Calculated properties

Q: What does r2SCAN give for Pd9Zr2Ca (P4/mmm, #123)?
A: The unscreened Drude plasma energy is 3.61 eV, the lowest plasmon excitation energy is 9.20 eV, the percentage of solar radiation absorbed by an opaque slab is 46 %, the visible light transmittance of a 10 nm film is 10 %, the width of the hyperbolic region is 0.00 eV and the average interband ε₂ between 800 and 2500 nm is 11.

Task: estimate the r2SCAN+rVV10 result for C15H14N2O2 (Pc, #7).
Answer: volume per atom 9.2 Å³ per atom

Task: estimate the r2SCAN result for CuRh5Sc6 (Immm, #71).
Answer: density of states at the Fermi energy 0.49 per eV per atom

Task: estimate the r2SCAN+rVV10 result for NbRaFrSe4 (P21/m, #11).
Answer: average net Bader charge per Fr atom 0.83 e, average net Bader charge per Ra atom 1.51 e, average net Bader charge per Nb atom 1.67 e and average net Bader charge per Se atom -1.00 e

Task: estimate the HSE06 result for Mn3K2O7 (P-1, #2).
Answer: theoretical band gap Eg 3.40 eV

Task: estimate the r2SCAN result for PtSi (Cmcm).
Answer: absorption cross section per unit volume of a small sphere in water from 400 to 700 nm 11 μm²/μm³ and absorption cross section per unit volume of a small sphere in water from 700 to 1350 nm 6.3 μm²/μm³

Task: estimate the HSE06 result for YTiNbO6 (P21/c).
Answer: theoretical band gap Eg 4.95 eV

Task: estimate the r2SCAN+U result for FeK3O3 (C2/m, #12).
Answer: average volume of potassium atoms by Bader partitioning 19.7 Å³, average volume of iron atoms by Bader partitioning 10.4 Å³ and average volume of oxygen atoms by Bader partitioning 18.5 Å³